Calculated properties

tetragonal HfZrSb in #139
functional: DFT (r2SCAN)
5p-projected electron count per Sb site in the occupied bands: 3.6
antimony 5p band centre (filled states only, Fermi level at zero): -3.97 eV

rhombohedral Fr2Cu3SnF12 in #166
functional: DFT (r2SCAN)
ab-plane hole mass: 9.4 mₑ
effective mass of holes in the c direction: 3.8 mₑ

orthorhombic NiCu2 in #63
functional: DFT (r2SCAN)
magnitude of the Cu quadrupole coupling constant: 1.08 MHz
Cu NQR frequency ν_NQR (highest line): 0.575 MHz

tetragonal RbAgCdTe2 in #119
functional: r2SCAN+rVV10
ab-plane hole mass: 0.77 mₑ
effective mass of holes in the c direction: 3.1 mₑ

trigonal MnPd2O6 in #162
functional: r2SCAN+rVV10 shifted to the HSE06 gap
n_⊥c (λ = 589 nm): 3.27
n (E ∥ c, λ = 589 nm): 2.49

tetragonal Cu12Zn3Ge in #123
functional: DFT (r2SCAN)
nearest-neighbour Cu–Zn distance: 2.55 angstrom
first-neighbor distance r(Cu–Cu): 2.56 angstrom
nearest-neighbour Cu–Ge distance: 2.58 angstrom

monoclinic C6H6IKO4S in #14
functional: r2SCAN+rVV10
computed electronic band gap: 3.9 eV

monoclinic GaZrF5 in #14
functional: r2SCAN shifted to the HSE06 gap
RI at 589 nm (along b): 1.76
refractive index at 589 nm in a direction 35° from the a axis: 1.76
n at 589 nm along the indicatrix axis 16° from the crystallographic c axis: 1.85

rhombohedral CaAgAu4In2 in #166
functional: DFT (r2SCAN)
computed electronic band gap: 0.0 eV

monoclinic CH5O3P in #14
functional: r2SCAN+rVV10
electron effective mass along an axis tilted 11 degrees from [101]: 0.53 mₑ
effective mass of electrons in the plane perpendicular to that direction: 0.56 mₑ

Sc2CoCuSn2 in P3m1
functional: DFT (r2SCAN)
maximum spin moment within an atomic sphere: 1.53 μB

orthorhombic HfTa5W6 in #71
functional: DFT (r2SCAN)
5d-projected electron count per Hf site in the occupied bands: 3.2
hafnium 5d band centre (filled states only, Fermi level at zero): -1.97 eV
5d-projected electron count per Ta site in the occupied bands: 4.0
tantalum 5d band centre (filled states only, Fermi level at zero): -2.09 eV
5d-projected electron count per W site in the occupied bands: 5.0
tungsten 5d band centre (filled states only, Fermi level at zero): -1.95 eV